PET-OMat-S (machine-learned potential) predicts that Sn3SiGe2C2 in Cmm2 has a polycrystalline transverse sound velocity of 1.722 km/s and a Debye temperature derived from elastic moduli of 211.8 K. MACE-MPA-0 (machine-learned potential) gives Al3Ti4Si5 in Cm a polycrystalline transverse sound velocity of 4.767 km/s and a Debye temperature derived from elastic moduli of 639.8 K. MACE-MPA-0 (machine-learned potential) predicts that Nb3TaN4O4 in Cm has a polycrystalline transverse sound velocity of 3.159 km/s and a Debye temperature derived from elastic moduli of 438.9 K. PET-OMat-S (machine-learned potential) predicts that Zr2W4NbHfSi8 in Pm has a polycrystalline transverse sound velocity of 3.078 km/s and a Debye temperature derived from elastic moduli of 409.2 K. PET-OMAD-S (machine-learned potential) gives Nb3Ta3P2N4 in P1 a polycrystalline transverse sound velocity of 3.533 km/s and a Debye temperature derived from elastic moduli of 505.9 K. SevenNet-0 (machine-learned potential) predicts that Mg2CaSrO8 in P-1 has a polycrystalline transverse sound velocity of 3.051 km/s and a Debye temperature derived from elastic moduli of 446.2 K. SevenNet-0 (machine-learned potential) gives AlYLa2O6 in P2_1 a polycrystalline transverse sound velocity of 2.987 km/s and a Debye temperature derived from elastic moduli of 400.7 K. MACE-MPA-0 (machine-learned potential) predicts that Zr3HfO8 in P1 has a polycrystalline transverse sound velocity of 3.499 km/s and a Debye temperature derived from elastic moduli of 506.8 K. SevenNet-l3i5 (machine-learned potential) predicts that TiV3CoPd3Si4 in Pm has a polycrystalline transverse sound velocity of 2.861 km/s and a Debye temperature derived from elastic moduli of 399.1 K. PET-MAD-S 1.6 (machine-learned potential) gives Si6Sn3Ge2C in P3 a polycrystalline transverse sound velocity of 3.352 km/s and a Debye temperature derived from elastic moduli of 397.6 K. MACE-MPA-0 (machine-learned potential) gives GaInSc2O6 in R3 a polycrystalline transverse sound velocity of 3.701 km/s and a Debye temperature derived from elastic moduli of 541.8 K. SevenNet-l3i5+D3(BJ) (machine-learned potential) gives Sr4SeS3 in Pm-3m a polycrystalline transverse sound velocity of 2.611 km/s and a Debye temperature derived from elastic moduli of 286.1 K. PET-OMat-S (machine-learned potential) gives Co4Fe3MnB4 in Amm2 a polycrystalline transverse sound velocity of 4.005 km/s and a Debye temperature derived from elastic moduli of 640.6 K. PET-OMat-S (machine-learned potential) predicts that Mo2W3Hf3N8 in Pm has a polycrystalline transverse sound velocity of 3.784 km/s and a Debye temperature derived from elastic moduli of 565.7 K. Stillinger-Weber (force field) gives CdZn3Se2STe in Pmm2 a polycrystalline transverse sound velocity of 2.557 km/s and a Debye temperature derived from elastic moduli of 291.6 K. PET-OMAD-S (machine-learned potential) predicts that Cu6Br5Cl in P31m has a polycrystalline transverse sound velocity of 1.389 km/s and a Debye temperature derived from elastic moduli of 169.3 K.